DFT results

We ran RPBE//rev-vdW-DF2 on the reaction SiHF* → SiH* + F* on Ni/Si-terminated NiSi(010) (axes b < a < c) (remark: the barrier may be far too high, as the top wasn't joined to the reactant; no saddle, as the path falls straight to the products) and found that its Ea along the proposed path (from the adsorbed reactant) is 0.53 eV. We ran optB88-vdW//rev-vdW-DF2 on the reaction Ir(MeCp)(cod)* → Ir(cod)* + (MeCp)* on Ir(211) precovered with 7.7 CO per nm² (1.82 nm² cell, cod: 1,5-cyclooctadiene) (remark: the same calculation in rev-vdW-DF2 missed its lab check on clean surfaces' barriers; no saddle, and the path may rise further) and found that its Ea along the proposed path (from the adsorbed reactant) is 1.16 eV and its maximum energy along the proposed reaction path, relative to the gas-phase reactant is -0.25 eV. When dissociation of adsorbed SiH₄ into SiH₃* and H* on Si-terminated NbSi₂(101̄2) bearing 7.8 CH₃O per nm² (A = 1.53 nm²) is calculated with r2SCAN+rVV10//rev-vdW-DF2 (remark: the same calculation in rev-vdW-DF2 missed its lab check on clean surfaces' barriers; the surface itself rearranges; an adsorbed state may be short-lived; it may split as it lands; the layer rearranges into a higher form than its reference, and a lower one may exist; no saddle was found on the path), the Ea along the proposed path (from the adsorbed reactant) is 0.53 eV. When the reaction Hf(CH3)2(Cp)* → Hf(CH3)2* + (Cp)* on Hf/N-terminated HfN(100) is calculated with optB88-vdW//rev-vdW-DF2 (remark: the same calculation in rev-vdW-DF2 missed its lab check; a much lower path may exist; no saddle, and the path may rise further), the Ea along the proposed path (from the adsorbed reactant) is 1.95 eV.